Calculated properties

Q: What does HSE06 hybrid DFT give for N_O defect near the interface between amorphous HfO2 and the amorphous InGa3Zn2O8 beneath it (0.6 Å into the amorphous InGa3Zn2O8 from interface 1, at a site bonded to 1 Ga + 1 Hf + 1 Zn) (remark: one site in one model; includes a wider rearrangement of the stack; not converged with the cell's size; an unsure charge correction; this method missed its lab check)?
A: The effective correlation energy U (charge +4) is -0.64 eV.

Q: What does LAK on r²SCAN geometries give for an O atom (bonded to 3 In at 2.02 to 2.11 Å) in amorphous mixed oxide of indium, gallium and zinc in the atomic proportions 10:1:1 (defect-free, quenched sample 6) (remark: such values missed their lab check; a learned potential made the glass)?
A: The quadrupole coupling C_Q of ¹⁷O is 3.45 MHz.

Q: What does transition-state theory on r²SCAN+rVV10 with PBEsol's prefactor give for an isolated Fe adatom on Ti(0001) (remark: this method missed its lab check on barriers; functionals disagree on its spin)?
A: The rate per path of hopping in the easiest direction (25 °C) is 6.5e+10 s⁻¹.

Q: What does optB88-vdW//rev-vdW-DF2 give for Mo(C5H7O2)3 adsorbed on Si-modified Mo(110) (11.4 Si adatoms per nm²) (1.75 nm² cell, acac: acetylacetonate) (remark: the same calculation in rev-vdW-DF2 missed its lab check on clean surfaces)?
A: The adsorption energy (negative if bound) is -1.78 eV.

Q: What does HSE06 on r²SCAN geometries give for an O atom (bonded to 3 In and 1 Ga; 3.96 Å from the defect) at interstitial H (charge -1; as H on metal; nearest metals Ga at 1.6 Å, In at 2.3 Å, In at 3.0 Å, Ga at 3.4 Å and In at 3.5 Å) in amorphous oxide of In and Ga in the atomic ratio 3:1 (remark: such values missed their lab check; a learned potential made the glass; usually not the lowest form at this charge; includes a lasting rearrangement of the glass)?
A: The quadrupole coupling C_Q of ¹⁷O is -2.61 MHz.

Q: What does G0W0@ωB97X-D3(BJ)//ωB97X-D3(BJ) give for gaseous Ta(SiH3)Cl4 (name: tetrachloro(silyl)tantalum) (remark: not checked against measurements)?
A: The binding energy of occupied level 13 (counted from the highest, with levels of like energy grouped) is 25.0 eV and the binding energy of occupied level 14 (counted from the highest, with levels of like energy grouped) is 25.6 eV.

Q: What does r2SCAN meta-GGA give for the tetragonal P42/nmc phase of ZrO2 with 12.5% of its cations replaced by Al, one adjacent cation plane after another along the c axis of the polar phase, and 3.12% of its O atoms removed for charge neutrality (stress-free, Zr28Al4O62 cell) (remark: not checked against measurements; the tetragonal cell is distorted, and is tetragonal only on average; the cell is held, and may deform if free)?
A: The mean optical permittivity is 4.73.

Q: What does RPBE ΔSCF on r²SCAN+rVV10 geometries give for an N atom (bonded to 2 N, and to W of the surface) of intact adsorbed benzotriazole on bare W(110) (coverage 0.88 per nm²) (remark: not checked against measurements)?
A: The core-level N 1s binding-energy shift (relative to N bonded to 2 N in gaseous benzotriazole, after adding the adsorbate-free surface's work function) is -2.18 eV.

Q: What does r²SCAN+rVV10 with PBEsol's Born charges and ε∞ give for Zn-doped rock-salt CaO (4 Zn replacing Ca in 16 formula units) (one quasi-random cell, stress-free, space group P1, pseudocubic axes a ≤ b ≤ c, single domain at 0 K and fixed strain) (remark: not checked against measurements; functionals give different space groups)?
A: The permittivity between fields of ±1 MV/cm (along a) is 32.2, the polarization induced by 1 MV/cm (along a, in the stiffer sense) is 2.22 μC/cm² and the energy density stored at 1 MV/cm (along a, in the stiffer sense) is 1.11 J/cm³.

Q: What does r²SCAN+rVV10 give for an adsorbed Zn3 cluster on an α-cristobalite SiO2(101) slab with areal densities of 2.4 nm⁻² for OSi(CH3)3 and 2.4 nm⁻² for OH (lowest flat-lying form) (remark: may include a change of the surface itself; an atom lies within the surface; the flat form isn't level)?
A: The shortest Zn-Zn distance within the cluster is 2.68 Å, the shortest distance to a surface H atom is 2.46 Å, the net Bader charge on the cluster is 0.19 e, the net Hirshfeld spin moment on the cluster is 0.0 μB and the adhesion energy against the free cluster frozen in this shape (positive if bound) is 0.70 eV.

Q: What does optB86b-vdW on r²SCAN geometries give for Be at the B position in TaB2 (space group P6/mmm, no. 191) (remark: not checked against measurements)?
A: The solution energy (against bulk Be and bulk B) is -0.24 eV.

Q: What does r²SCAN ΔSCF on HSE06 geometries give for an O atom (bonded to 2 Hf at 1.92 to 2.39 Å and 1 Y at 2.23 Å; bonded to the added Y; 0.8 Å into the monoclinic HfO2 from the interface) at Y on Hf's site (charge -1; 0.9 Å into the monoclinic HfO2 from the interface) in a stack of (001)-oriented monoclinic HfO2 on amorphous SiO2 (remark: atoms' shifts narrowly missed their lab check; one small model of the interface)?
A: The core-level O 1s binding-energy shift (relative to the mean line inside the monoclinic HfO2 without the defect) is -0.91 eV.

Q: What does r²SCAN+rVV10 give for polar orthorhombic (Pca21) HfO2 with La on 6.25% of the cation sites and Nb on 6.25% of the cation sites (clamped to the polar phase's (001) plane at +2% biaxial strain, in its own lowest orientation, one quasi-random Hf28La2Nb2O64 cell) (remark: not checked against measurements)?
A: The energy relative to the polar Pca21 film is -11.3 meV per formula unit.

Q: What does r²SCAN+rVV10 give for the reaction In-O + H2S → In-SH + H-O of one molecule with one In-O bond in amorphous In2O3 (at one 2.12 Å bond picked for a low transition state, with the attacked In bonded to 6 O, and the leaving O to 3 In at angles of 93° and 102° to the bond) (remark: a learned potential made the glass; other bonds change too; the molecule falls apart with no barrier)?
A: The zero-point correction to the reaction energy (from the free gas and the empty glass) is 0.20 eV.

Q: What does PBEsol on HSE06 geometries give for Y at the Zr position next to Mg at the Zr position in monoclinic ZrO2 (space group P2_1/c, no. 14) (charge 0, spin 1/2, about C1 symmetry, nucleus: O with 1 O at 1.32 Å, 1 Zr at 2.28 Å and 1 Y at 2.40 Å, 1.32 Å from the atom with the most spin)?
A: The isotropic ¹⁷O hyperfine coupling a is -20.5 MHz, the axial ¹⁷O hyperfine coupling b (A∥ = a + 2b) is -60.5 MHz and the net spin on the atom (in its Voronoi cell) is 0.349 electrons.

Task: estimate the r2SCAN meta-GGA result for Al on Ga's site next to interstitial N in wurtzite GaN (space group P63mc) (in its lowest form at each charge) (remark: not checked against measurements).
Answer: lowest principal value of the elastic dipole (positive if it expands the crystal) (charge -1, Fermi level at the valence band top) 6.1 eV, middle principal value of the elastic dipole (positive if it expands the crystal) (charge -1, Fermi level at the valence band top) 9.6 eV and highest principal value of the elastic dipole (positive if it expands the crystal) (charge -1, Fermi level at the valence band top) 18.4 eV